Within HSE06, a (100) slab of ordered Cd0.5Hg0.5S (Pna21, #33) (10.8 Å film) is found to have an electron affinity of 4.5 eV.